Calculated properties

DFT-PBEsol run on a 3-atom Sb cluster on bare cubic TaN(100), distorted, lowest form found, unreacted with the surface (remark: the same calculation in r2SCAN+rVV10 missed its lab check; a soft, vacancy-free slab, unlike the real crystal) finished: Eb/n relative to isolated adatoms (positive = attractive) = 0.30 eV, adatom detachment energy (one atom, final state an isolated adatom) = 0.42 eV, average energy per atom needed to remove all atoms of the cluster from the surface to vacuum as free atoms = 3.54 eV
DFT-HSE06 run on indium gallium zinc oxide (space group P2/m), complex of N substituting for O and Li substituting for Zn, Ga and Zn ordered in rows, charge +1, spin 1/2, on the O site with 2 Ga and 2 Zn at a mean 2.03 Å, about C1 symmetry, nucleus: Zn with 4 O at 1.95 to 2.21 Å, 2.34 Å from the atom with the most spin (remark: this charge is never the stable one) finished: ⁶⁷Zn quadrupolar coupling constant CQ = 29.7 MHz, asymmetry parameter of the electric-field-gradient (EFG) tensor = 0.13, Voronoi spin population of the atom = 0.037 electrons, atomic s spin population ρs (PAW sphere) = 0.003 electrons, p-orbital spin population in the atom's PAW sphere = 0.011 electrons, d-orbital spin population in the atom's PAW sphere = 0.014 electrons
PBEsol ΔSCF on r2SCAN geometries run on zinc-blende gallium(III) arsenide (space group F4̄3m), C substituting for As, charge -1, atom: Ga with 1 C at 2.05 Å and 3 As at 2.52 Å, 2.0 Å from the defect (remark: such values missed their lab check, which had only other elements; one k-point can split like atoms by about 0.3 eV) finished: ΔBE(Ga 2p) vs. defect-free bulk = -0.30 eV
rev-vdW-DF2//r2SCAN+rVV10 run on MeOH adsorbed on amorphous HfO2 with 6.7 OH per nm², coverage 0.84 per nm², intact (remark: not checked against measurements; one small patch, and a learned potential made the glass) finished: binding energy to the surface (negative if bound) = -0.99 eV
RPBE run on Cu self-diffusion along the Σ3 (111)[1-10] symmetric tilt grain boundary in fcc Cu (remark: the same calculation in r2SCAN missed its lab check) finished: VFE of Cu = 1.01 eV, energy of formation of a Cu self-interstitial = 3.02 eV
ωB97M-V//ωB97X-D3(BJ) run on gas-phase dissociative electron attachment e⁻ + TeEtF → TeF⁻ + C2H5 (remark: not checked against measurements) finished: thermodynamic threshold energy at 0 K = 0.10 eV
r2SCAN+rVV10 run on otherwise bare NiSi(010) slab (Pnma, with b the smallest lattice parameter) carrying 0.9 Cl adatoms per nm², surface area of 1.13 nm² per cell (remark: from a provisional projection; the starting surface has a lower form) finished: ⟨ICOHP⟩ of Cl–Si bonds, added Cl bound to 1 Si = -6.62 eV, ⟨ICOBI⟩(Cl–Si), added Cl, CN_Si = 1 = 0.81
PBEsol ΔSCF on r2SCAN+rVV10 geometries run on pristine RuAl (110) facet, C atom (in C3H9OSi; bonded to 3 H and Si; one of 3 alike) of reacted SiMe3(OMe) (split into C3H9OSi (on Al and Ru) and CH3 (on Al and Ru)), areal coverage of 1.00 per square nanometer (remark: not checked against measurements; other products may be lower; the hole is probably overscreened in this small cell) finished: core-level C 1s binding-energy shift (relative to C bonded to 3 H and Si in gaseous SiMe3(OMe), after adding the adsorbate-free surface's work function) = -0.85 eV
B3LYP-D4/C-PCM with no outer waters run on [Co(C₂H₃N₃)(H₂O)₅]³⁺ dissolved in water, octahedral, singlet, ligand bound by 1 ring N, protonated at ring N; ligand, in any protonation state: 1,2,4-triazole finished: distance from the Co center to the ligand's coordinated ring nitrogen = 1.899 Å, shortest Co–O(water) distance = 1.910 Å, length of the longest cobalt–water bond = 1.939 Å
a collision-limit estimate on r2SCAN-D4//PBE0-D3(BJ) run on gas-phase reaction Fe(dmp)2 → Fe(dmp) + dmp, dmp: 3-dimethylaminopropyl (remark: not checked against measurements; a ground state's spin is unsure) finished: log10(k∞,max/s⁻¹) at 200 °C = -11.3, log10(k∞,max/s⁻¹) at 300 °C = -5.5, log10(k∞,max/s⁻¹) at 400 °C = -1.5
r2SCAN with semicore states run on amorphous oxide of In and Ga in the atomic ratio 3:1, In atom (bonded to 6 O at 2.07 to 2.60 Å), melt-quench model no. 3, without defects (remark: such values missed their lab check, which had only other elements; a learned potential made the glass) finished: QCC C_Q for In-115 = 265 MHz
r2SCAN ΔSCF on r2SCAN+rVV10 geometries run on O(2×2)/Ru(0001) surface with hcp-site O at 1/4 ML coverage, surface Ru atom (bonded to 9 Ru, and to O of the adsorbate; 1.1 Å below the adsorbate-free surface's top heavy atom) beside intact adsorbed MoOCl4, areal coverage of 0.99 per square nanometer (remark: its lab check passed, but had no case like this; at best metastable, as a reacted form is lower) finished: Ru 3d5/2 binding energy (referenced to the Fermi level, calibrated to one measured line) = 279.66 eV, Ru 3d5/2 binding energy shift relative to the substrate peak = -0.33 eV, Ru 3d5/2 core-level shift excluding final-state screening, relative to the same line of the substrate = -0.28 eV, Ru 3d5/2 XPS shift due to final-state effects, measured from the substrate's own peak = -0.05 eV
PBE0-D3(BJ)//ωB97X-D3(BJ) run on the gas-phase ion-pair formation e⁻ + InMe3(OH2) → InMe2(OH2)⁺ + CH3⁻ + e⁻ (remark: not checked against measurements) finished: thermodynamic threshold energy at 0 K = 7.90 eV
DFT-HSE06 run on interstitial H near the interface of amorphous Al2O3 on amorphous SiO2, 1.5 Å into the amorphous SiO2 from interface 2, bonded to 1 O at charge +1, bonded to 1 Al at charge -1 (remark: one site in one model; one charge is only metastable; this method missed its lab check; includes rebonding) finished: mass-weighted structural difference between the equilibrium geometries in charge states +1 and 0 = 10.2 amu^½ Å
transition-state theory on r2SCAN+rVV10 run on single Ru adatom on a 1-ML pseudomorphic Mo overlayer on Ta(110) (remark: not checked against measurements; the added element's arrangement is assumed; the prefactor is assumed, and may be tenfold off) finished: per-path rate constant for adatom exchange with a surface atom at 25 °C = 1.7e-07 s⁻¹, per-path rate constant for adatom exchange with a surface atom at 100 °C = 0.0012 s⁻¹, per-path rate constant for adatom exchange with a surface atom at 250 °C = 31 s⁻¹, per-path rate constant for adatom exchange with a surface atom at 400 °C = 8300 s⁻¹
DFT-r2SCAN run on amorphous mixed oxide of indium, gallium and zinc in the atomic proportions 4:2:3, O atom (neighbours Ga at 1.84 Å (which has 3 O), Zn at 1.97 Å (4 O), In at 2.11 Å (5 O), In at 2.63 Å (6 O); 2.82 Å from the defect) at an O vacancy (charge +1; the missing O was bonded to 1 In, 1 Ga and 1 Zn; nearest metals Ga at 1.7 Å, In at 2.0 Å, Zn at 2.3 Å, In at 3.2 Å and Zn at 3.4 Å) (remark: not checked against measurements; a learned potential made the glass; this form is never the stable one in HSE06) finished: ¹⁷O a_iso = -19.6 MHz, ¹⁷O hyperfine principal value (smallest in magnitude) = -8.9 MHz, ¹⁷O hyperfine tensor eigenvalue of second-largest magnitude = -9.2 MHz, largest-magnitude principal component of the oxygen-17 hyperfine interaction = -40.6 MHz